Computed values

beta-Ga2O3 in C2/m, Sr on Ga's site, on the 4i site with 6 O neighbours at a mean 2.00 Å / r2SCAN / nearest-neighbour distance dNN of Sr (neighbour: O), charge 0 2.25 Å / displacement of Sr from the lattice site in charge state 0 0.33 Å / nearest-neighbour distance dNN of Sr (neighbour: O), charge -1 2.26 Å / displacement of Sr from the lattice site in charge state -1 0.24 Å
tetragonal rutile SnO2, Sr_Sn / HSE06 / nearest-neighbour distance dNN of Sr (neighbour: O), charge +2 2.22 Å / displacement of Sr from the lattice site in charge state +2 0.63 Å / nearest-neighbour distance dNN of Sr (neighbour: O), charge +1 2.20 Å / displacement of Sr from the lattice site in charge state +1 0.47 Å / nearest-neighbour distance dNN of Sr (neighbour: O), charge -1 2.27 Å / displacement of Sr from the lattice site in charge state -1 0.11 Å
monoclinic ZrO2 in P21/c, Sr_Zr / HSE06 (remark: this charge state isn't settled) / nearest-neighbour distance dNN of Sr (neighbour: O), charge -2 2.28 Å / displacement of Sr from the lattice site in charge state -2 0.09 Å
ZnInGaO4 in R3m, Sr on Zn's site / DD-RSH-CAM (remark: this charge state isn't settled) / nearest-neighbour distance dNN of Sr (neighbour: O), charge +2 2.22 Å / displacement of Sr from the lattice site in charge state +2 0.90 Å / nearest-neighbour distance dNN of Sr (neighbour: O), charge +1 2.26 Å / displacement of Sr from the lattice site in charge state +1 0.09 Å / nearest-neighbour distance dNN of Sr (neighbour: O), charge 0 2.25 Å / displacement of Sr from the lattice site in charge state 0 0.08 Å